Calculated properties

bismuth(III) bromide in C2/m, 2D form, 1 layer; PBEsol+D3(BJ) (remark: doubtful: it includes the strain energy of another functional's geometry); formation energy per atom: -0.92 eV per atom
Cd2Mn3Te5 in Cm; GGA-PBEsol (remark: not the ground state); maximum atom-resolved spin moment: 4.309 Bohr magnetons
CuAu-ordered InGaP2, neutral missing P atom (VP), 32-atom cell; GGA-PBEsol (remark: doubtful: the moment doesn't fit the electron count, so bands are partly filled on this k-mesh); net spin magnetisation per cell: 0.565 Bohr magnetons; maximum atom-resolved spin moment: 0.141 Bohr magnetons
Sn2GeSi (11-20) in R3m, 6.4 Å film, hydrogen-capped; RPBE; ionisation energy: 4.60 eV
CoPt3Cu2 in P3m1, Ir on the Pt site (IrPt) (next to 3 Co and 9 Pt), 16.7% Ir; optB88-vdW; DOS near E_F (about ±0.4 eV): 0.836 states/eV per atom; spin polarization P close to the Fermi level: -23.58 %; net spin magnetisation per cell: 3.853 Bohr magnetons; maximum atom-resolved spin moment: 1.769 Bohr magnetons
perovskite sodium magnesium trifluoride (100) in Pnma, 11.0 Å film; GGA-PBEsol; surface energy per unit area: 0.70 J m-2
Ga2Ta3 in P4/mbm; r²SCAN (remark: doubtful: it includes the strain energy of another functional's geometry); formation energy per atom: -0.34 eV per atom
CdZnO2 in Pmm2, neutral missing Cd atom (VCd), under +1% of biaxial strain in the (100) plane (on the ordered crystal's own axes), 32-atom cell; GGA-PBE; mean outward relaxation of the nearest neighbours around the defect: 0.149 Å; maximum displacement of a host atom from its unrelaxed position: 0.202 Å
Ru2Rh (001) in C2/c, 10.6 Å film; LDA; vacuum work function: 5.46 eV
GeBi2Se2Te2 in R3m, neutral missing Bi atom (VBi) (site 1 of 2), 28-atom cell; rev-vdW-DF2 (remark: doubtful); net spin magnetisation per cell: 0.160 Bohr magnetons; maximum atom-resolved spin moment: 0.022 Bohr magnetons
Ga5AlAs6 in Pm, neutral interstitial Li (Li_{i}), 24-atom cell, from the pure elements; PET-OMat-S (machine-learned potential); formation energy: -0.25 eV
nickel monosilicide, (001)-oriented film, about 8 Å thick, with Co for the outermost Ni; GGA-PBE; vacuum work function: 4.36 eV
Bi2Sb4Se6Te3, 2D form; HSE06; electron affinity (EA): 4.70 eV
CsO2 in I4/mmm, neutral C interstitial, under -2% of biaxial strain in the (001) plane, 24-atom cell, Cs-rich; PET-OMat-S (machine-learned potential); formation energy: -3.74 eV
MgCd2ZnS4 in P3m1, (11-20) surface, 6.0 Å film; PET-OMAD-S (machine-learned potential); surface energy per unit area: 0.44 J m-2
pyrite-type platinum diantimonide (001), 9.7 Å film; r²SCAN; DOS near E_F (about ±0.2 eV): 0.278 states/eV per atom
AgCu2Sn in Pmm2, Zn on the Sn site (ZnSn) (site 2 of 2), 25% Zn; revPBE; DOS near E_F (about ±0.4 eV): 0.282 states/eV per atom
Lu2AlGaB8 (010) in Amm2, 13.8 Å film; r²SCAN; DOS near E_F (about ±0.2 eV): 0.254 states/eV per atom
Si3Ge5 in P-43m; PBE0; computed band gap: 1.56 eV
Ni3Zn2Pt in C2/m; PET-OMat-S (machine-learned potential); formation energy per atom: -0.23 eV per atom
HfTiN2 in P4/mmm; r²SCAN (remark: doubtful: it includes the strain energy of another functional's geometry); formation energy per atom: -1.94 eV per atom
Mg2SSe (11-20) in P3m1, 12.5 Å film; r²SCAN+D3(BJ) (remark: doubtful: it includes the strain energy of another functional's geometry); surface energy per unit area: 0.66 J m-2
B2 RuGa in Pm-3m, neutral missing Ga atom (VGa), 32-atom cell, Ru-rich; PET-OMat-S (machine-learned potential); formation energy: 2.42 eV
InGa2Al3Te6, 2D form; GGA-PBE (remark: doubtful); electron affinity (EA): 3.37 eV